Calculated properties

Q: What does LDA give for scandium substituting for indium (site 2 of 3) in ordered In$_{0.5}$Ga$_{0.5}$N (No. 6) (sublattice concentration 1/6) (remark: doubtful: it includes the strain energy of another functional's geometry)?
A: The substitution energy is -3.49 eV.

Q: What does SOGGA give for Y substituting for Sc in ScCuZnAl (F-43m) (1 in 8) (remark: doubtful: it includes the strain energy of another functional's geometry)?
A: The substitution energy is 0.21 eV.

Task: estimate the LDA result for Te substituting for Se in chalcopyrite AgAlSe2 (I-42d) (1 in 16) (remark: doubtful: it includes the strain energy of another functional's geometry).
Answer: substitution energy 0.68 eV

Task: estimate the r2SCAN+D3(BJ)-ATM result for selenium substituting for oxygen (site 3 of 3) in Ta$_{2}$O$_{5}$ (No. 65) (sublattice concentration 1/30).
Answer: substitution energy 4.75 eV

Q: What does r2SCAN give for copper substituting for iridium in RuIrNi$_{2}$Al$_{4}$ (No. 166) (sublattice concentration 1/4)?
A: The substitution energy is 1.38 eV.

Q: What does LDA give for iron substituting for germanium in NaGaGeS$_{4}$ (No. 82) (sublattice concentration 1/4) (remark: doubtful: it includes the strain energy of another functional's geometry)?
A: The substitution energy is 1.27 eV.

Task: estimate the N12 result for platinum substituting for germanium in cristobalite-type GeO$_{2}$ (No. 92) (sublattice concentration 1/8) (remark: doubtful: it includes the strain energy of another functional's geometry).
Answer: substitution energy 6.34 eV

Q: What does HSE06 give for S substituting for P (site 4 of 8) in Ga5Al3P8 (Cm) (1 in 16) (remark: doubtful: it includes the strain energy of another functional's geometry)?
A: The substitution energy is 0.73 eV.

Task: estimate the MACE-MPA-0+D3(BJ) (machine-learned potential) result for tellurium substituting for bromine in PdSe$_{6}$Br$_{2}$ (No. 2) (sublattice concentration 1/6).
Answer: substitution energy 0.99 eV

Q: What does MACE-MPA-0 (machine-learned potential) give for Ga substituting for Al (next to 4 Co and 4 Ni) in CoNi3Al2 (P4mm) (1 in 8)?
A: The substitution energy is 0.53 eV.

Q: What does TM give for germanium substituting for silicon in Ba$_{2}$SiSe$_{4}$ (No. 11) (sublattice concentration 1/4) (remark: doubtful: it includes the strain energy of another functional's geometry)?
A: The substitution energy is 0.74 eV.

Task: estimate the HSE06 result for silver substituting for iridium (next to 2 Fe, 8 Ir and 2 Pt) in FeIr$_{6}$Pt (No. 123) (sublattice concentration 1/24).
Answer: substitution energy 1.12 eV

Q: What does PBEsol give for germanium substituting for silicon in Mg$_{2}$Pd$_{3}$Si (No. 166) (sublattice concentration 1/4)?
A: The substitution energy is 0.39 eV.

Q: What does vdW-DF2 give for hafnium substituting for zirconium in Zr$_{2}$V$_{3}$Cr (No. 166) (sublattice concentration 1/8) (remark: doubtful: it includes the strain energy of another functional's geometry)?
A: The substitution energy is -0.07 eV.

Q: What does BEEF-vdW give for Ir substituting for Pt in L12 PtNi3 (Pm-3m) (1 in 8) (remark: doubtful: it includes the strain energy of another functional's geometry)?
A: The substitution energy is 0.36 eV.

Task: estimate the PET-OMat-S (machine-learned potential) result for Bi substituting for S in SrCuSF (P4/nmm) (1 in 8).
Answer: substitution energy 2.98 eV